Simulation summary

Compound & Symmetry & Theory & Electrical resistivity at 300 K [uOhm cm] \\
\hline
ScMg$_{2}$Zn & I4/mmm, no. 139 & PBEsol & 16.7 \\
Ag3ZnIn & P-1 & r²SCAN & 9.0 \\
Zr$_{5}$Pb$_{3}$Si & P6$_{3}$/mcm, no. 193 & r²SCAN & 63.7 \\
Ti$_{2}$V$_{2}$C$_{3}$ & C2/c, no. 15 & r²SCAN & 36.8 \\
Rb$_{2}$Au$_{3}$Pb & Pmma, no. 51 & r²SCAN & 100.7 \\
Zr$_{6}$N & R$\bar{3}$, no. 148 & r²SCAN & 87.8 \\
Ti2InN & P63/mmc & PBEsol & 31.5 \\
HoPt$_{4}$ & Imma, no. 74 & r²SCAN & 22.2 \\
Ho$_{4}$PtSi$_{3}$ & Pmm2, no. 25 & r²SCAN & 56.6 \\
Ti$_{3}$Si$_{2}$ & P4/mbm, no. 127 & r²SCAN & 31.1 \\
ScIrSi & Pnma & PBEsol & 68.8 \\
Th2C3 & I-43d & r²SCAN & 128.2 \\
Y$_{3}$Cu$_{2}$Ge$_{4}$ & C2/m, no. 12 & r²SCAN & 46.5 \\
Cu$_{3}$BS$_{4}$ & I$\bar{4}$2m, no. 121 & PBEsol & 29.8 \\
V$_{3}$W$_{5}$ & P4/mmm, no. 123 & PBEsol & 4.5 \\
Ti$_{3}$Ta$_{2}$C$_{4}$ & P$\bar{3}$m1, no. 164 & r²SCAN & 18.4 \\